Simulation summary

formula	space group	case	theory	remark	electron band mass [m₀]	measured
wurtzite GaP	P63mc	-	GGA-PBEsol	-	0.18	GaP (F-43m): electron mass 0.25 m_e (n-type, cyclotron mass, B along [100], pulsed-field cyclotron resonance)
Al1 Ga2 In2 N5	C222_1	-	PBE+D3	-	0.11	-
As2 B5 P3	R3m	(0001) plane strained biaxially by +3%, remaining dimensions unchanged	GGA-PBEsol	-	0.34	-
H1 Si1	P-3m1	-	LDA	doubtful	0.19	-
Ga1 In1 S1 Se1	P-6m2	-	r2SCAN+rVV10	-	0.17	-
BaZrSi2O7	Imma	-	GGA-PBE	-	0.87	-
Cu2GaAlO4	P-3m1	-1% uniaxial strain along [11-20]	GGA-PBEsol	-	0.54	-
lanthanum zinc titanate	R-3	-2% equibiaxial strain in (0001)	GGA-PBEsol	doubtful	3.04	-
YInAlN3	P3m1	-	GGA-PBE	-	0.43	-
KYSn2O6	Amm2	-	GLLB-SC	-	0.27	-
Hf1 Pb1 Se8 Ta2	Cm	-	r²SCAN	-	0.38	-
Ba2AlNbO6	Fm-3m	-	AM05	doubtful	0.94	-